When orthorhombic NaSeF5 in Pnma is calculated with DFT (r2SCAN), the closest Se–F contact distance is 1.74 Å and the closest Na–F contact distance is 2.27 Å.
We ran DFT (r2SCAN) on monoclinic magnesium metaborate in C2/c and found that its conduction-band effective mass is 0.57 m_e.
When triclinic Tl2SiTe3 in P-1 is calculated with r²SCAN+rVV10, the average Tl Bader charge is 0.48 e, the average Si Bader charge is 0.90 e and the average Te Bader charge is -0.62 e.
We ran r²SCAN+U on Co3AlO6 in C2/m and found that its Co 3d orbital occupancy per atom is 7.0, its band center ε_3d − EF of occupied Co states is -3.46 eV, its Al 3p orbital occupancy per atom is 0.6, its band center ε_3p − EF of occupied Al states is -5.11 eV, its O 2p orbital occupancy per atom is 5.1 and its band center ε_2p − EF of occupied O states is -3.82 eV.
We ran DFT (r2SCAN) on orthorhombic Zr3Pd3Zn2Al in Amm2 and found that its unscreened free-electron (Drude) plasma energy is 3.34 eV, its minimum unscreened plasma energy over polarizations is 2.06 eV, its lowest plasmon energy ħω_pl is 13.96 eV, its LSPR quality factor −ε′/ε″ (λ = 633 nm) is 0.09, its absorptance averaged over the solar spectrum in the opaque limit is 42 % and its T_vis of a 10 nm film is 20 %.
When tetragonal MnCo2Ru in P4/mmm is calculated with DFT (r2SCAN), the absorption cross section per unit volume of a small sphere in water from 400 to 700 nm is 7.8 μm²/μm³ and the absorption cross section per unit volume of a small sphere in water from 700 to 1350 nm is 2.6 μm²/μm³.
When trigonal BiCrPaO6 in P-31c is calculated with r²SCAN shifted to the HSE06 gap, the n∞ is 2.47, the optical permittivity ε_opt is 6.09, the index of refraction n for 589 nm light is 2.51, the birefringence in the long-wavelength limit is 0.330, the birefringence (λ = 589 nm) is 0.445 and the direct optical absorption onset E_onset at 1 μm⁻¹ is 1.69 eV.
When tetragonal V5Fe4Ru in P4/mmm is calculated with DFT (r2SCAN), the magnetic moment on the ruthenium atom is 0.24 μB.